Calculated properties

Compound	Symmetry	Case	Method	Remark	Result
pristine (1-102) face of the α polymorph of Al2O3	-	ordered monolayer of the sulfonic acid C4H10O3S (R-SO3H → RSO3* + H*, R = butyl, H* on a surface anion)	optB88-vdW on rev-vdW-DF2 geometries	this kind of calculation missed its lab check	molecular surface concentration (2.74 or 4.11, whichever has the lower energy per molecule) 4.11 molecules/nm²
O vacancy with added Cl near the interface of orthorhombic HfO2(100) on amorphous SiO2	-	orthorhombic HfO2 side, distance to interface 1 = 0.7 Å	hybrid DFT (HSE06)	one site in one model; a metastable level; this method missed its lab check	trap level E_t(+1/0) referenced to E_V of orthorhombic HfO2 5.59 eV; trap level E_t(0/-1) referenced to E_V of orthorhombic HfO2 5.42 eV
low-density amorphous InGaZnO4 (5.53 g/cm³)	-	Ga atom (bonded to 4 O; 3.49 Å from the defect) at interstitial H (charge -1; as H on metal; nearest metals Ga at 1.5 Å, Ga at 2.7 Å, Ga at 2.8 Å, Ga at 3.2 Å and Zn at 3.3 Å)	HSE06 on r2SCAN geometries	such values missed their lab check; a learned potential made the glass; usually not the lowest form at this charge; includes a lasting rearrangement of the glass	⁷¹Ga quadrupolar coupling constant C_Q 20.8 MHz
clean ZrN(100) with adsorbed SiH2Cl2	-	adsorbed without dissociation, 0.73/nm²	r2SCAN+rVV10	this method missed its lab check; at best metastable, as a reacted form is lower in r2SCAN+rVV10	E_ads (negative for stable adsorption) -2.44 eV
a-InZnO (In:Zn = 1:3)	-	Zn atom (with a share of the trapped electrons; neighbours O at 1.95 and 1.96 Å; nearest metal In at 2.72 Å; 1.53 Å from the defect) at an O vacancy with one H 3.5 Å away (charge -1; as H on metal; the missing O was bonded to 1 In and 3 Zn; the metals nearest to the vacant site are Zn at 1.5 Å, Zn at 2.0 Å, Zn at 2.1 Å, In at 2.1 Å and In at 3.5 Å)	DFT (r2SCAN)	a learned potential made the glass; it may ionize in a larger cell; metals trap two of the electrons, and in HSE06 such forms are almost never as stable as charge +1	number of s electrons gained within the atom's sphere on introducing the defect 0.09
clean W(110)	-	ordered monolayer of the phosphonic acid C11H23O3P (R-PO(OH)2 → RPO3H* + ½ H2, R = undec-10-enyl), packing density 4.04 molecules/nm², 2 per supercell	BEEF-vdW on rev-vdW-DF2 geometries	not checked against measurements	monolayer formation energy per molecule from the uncoated substrate and the vapor (negative values favorable) -2.89 eV; substrate work function before coating 5.07 eV
outward oxygen transport at the (111)-oriented palladium surface	-	5.0 O/nm² adlayer (3/cell), weakest-bound atom, 2.15–4.3 Å deep → subsurface ≤ 2.15 Å deep, most stable site of each range, rest on the surface	rev-vdW-DF2 + harmonic transition-state theory	not checked against measurements	decadic logarithm of the 200 °C rate coefficient in s⁻¹ 2.5; decadic logarithm of the 300 °C rate coefficient in s⁻¹ 4.3; decadic logarithm of the 400 °C rate coefficient in s⁻¹ 5.6
reaction Mo(C6H6)2* → Mo(cyclo[CCHCHCHCHCH])(C6H6)* + H* on Si-terminated tetragonal MoSi2(112) precovered with 1.2 C6H6 per nm²	-	in-plane cell area 1.65 nm²	RPBE//rev-vdW-DF2	-	apparent activation energy relative to the gas-phase reactant 1.83 eV
Ge dangling bond back-bonded to two Ge and one O near the Al2O3/Ge(001) interface	-	0.3 Å into the Ge from interface 2, the lower (001) face of Ge against Al2O3, total charge 0, reaction: Ge-H + H′2 → Ge-H′ + HH′	RPBE	one path at one site in one model; not checked against measurements	reactant-state energy measured from the neutral passivated site and a gas-phase H2 molecule at infinite separation 0.71 eV; energy of the final configuration relative to an isolated uncharged passivated centre and one H2 molecule in vacuum 0.71 eV
anatase TiO2	-	N_O defect, μ_tot(q = 0) = 1 μB, μ_tot(q = -1) = 0 μB	HISS + one-dimensional multiphonon theory with HSE06 coupling	one charge is never the lowest (negative U); the host also self-traps holes; from an extrapolated curve; other routes probably dominate; such values missed their lab check badly, and real capture can be far faster	direct multiphonon hole capture cross-section at room temperature, charge state -1 1.7e-16 cm²
gas-phase ligand exchange between MoH3Cl2 and SiH4 to form MoH4Cl and SiH3Cl	-	-	transition-state theory with Eckart tunneling on ωB97M-V//ωB97X-D3(BJ)	not checked against measurements; a lower saddle may exist	log10 of the reaction efficiency k/k_coll at 100 °C in the high-pressure limit -13.0; log10 of the reaction efficiency k/k_coll at 200 °C in the high-pressure limit -11.1; log10 of the reaction efficiency k/k_coll at 300 °C in the high-pressure limit -9.9; log10 of the reaction efficiency k/k_coll at 400 °C in the high-pressure limit -9.0
cubic Y2O3	-	Hf_Y-F_O associate, most stable geometry for each charge state	DFT (r2SCAN)	not checked against measurements	transition level ε(0/-1) measured from the VBM 4.62 eV; rate of change with pressure of E_T − E_V for the (0/-1) level 34 meV/GPa; pressure dependence of the (0/-1) level depth below E_C, d(E_C − E_T)/dP -7 meV/GPa
Si-Si bond-breaking attack of NH2O⁻(aq) on the SiF3-SiH3 cluster model of silicon	-	3 additional explicit water molecules, 1 M etchant, associative mechanism	LC-ωPBE-D3(BJ)/SMD//B3LYP-D4	this method missed its lab check; the change with temperature is unreliable	log₁₀(k_TST/s⁻¹) per bond (80 °C, [etchant] = 1 M) 4.3
bare GaN(10-10)	-	C atom (in C2H5Al; bonded to 3 H and C) of reacted AlEt3 (split into C2H5Al (on Ga and N) and 2 × C2H5 (on Ga)), coverage 1.01 per nm²	r2SCAN+rVV10	other products may be lower	minimum C–H bond length 1.09 angstrom; longest C-H bond distance 1.10 angstrom; r(C-C) 1.54 angstrom; height above the topmost non-hydrogen atom of the adsorbate-free surface 2.8 angstrom
ZrSiO4	I41/amd, tetragonal	La_Zr defect, charge 0, spin 1/2, about C1 symmetry, nucleus: O with 1 Si at 1.65 Å and 1 Zr at 2.11 Å, with the most spin	r2SCAN on HSE06 geometries	the defect's images may have set the spin's place	nuclear quadrupole coupling constant of ¹⁷O -7.66 MHz; integrated spin magnetization in the atom's Voronoi volume 0.489 electrons
gaseous Zn(OAc)2	-	name: bis(acetato)zinc	binary-encounter-Bethe (BEB) theory on G0W0 levels//ωB97X-D3(BJ)	not checked against measurements	electron-impact TICS at 12 eV 0.190 Å²; electron-impact TICS at 15 eV 1.32 Å²; electron-impact TICS at 20 eV 4.48 Å²; electron-impact TICS at 30 eV 9.84 Å²; electron-impact TICS at 50 eV 15.2 Å²; electron-impact TICS at 70 eV 17.1 Å²